r2SCAN meta-GGA gives CaAg₂Al [Pnma] a bulk modulus of 64 GPa.

r2SCAN meta-GGA predicts that Th₆MnHg₂ [P6̄2m] has a bulk modulus of 63 GPa.

r2SCAN meta-GGA gives Ba₅B₄O₁₀F₂ [C2/c] a bulk modulus of 69 GPa.

r2SCAN meta-GGA predicts that SrCaYRuO₆ [Pc] has a bulk modulus of 150 GPa.

r2SCAN meta-GGA predicts that LaCr₂Si₂C [P4/mmm] has a bulk modulus of 142 GPa.

r2SCAN+rVV10 gives Tl₃BS₃ [P2₁/m] a bulk modulus of 24 GPa.

r2SCAN meta-GGA predicts that MgFeCrO₄ [Imma] has a bulk modulus of 180 GPa.

r2SCAN meta-GGA gives CaAl₂SiN₄ [I4̄2m] a bulk modulus of 164 GPa.

r2SCAN meta-GGA predicts that NiRh₃O₆ [P2/m] has a bulk modulus of 222 GPa.

r2SCAN meta-GGA gives Zr₂Fe₂Ni₅ [C2/m] a bulk modulus of 176 GPa.

r2SCAN meta-GGA predicts that Ca2PdGa3 [Cm] has a bulk modulus of 64 GPa.

r2SCAN meta-GGA gives Rh₄Zn₃Sb [Im3̄m] a bulk modulus of 196 GPa.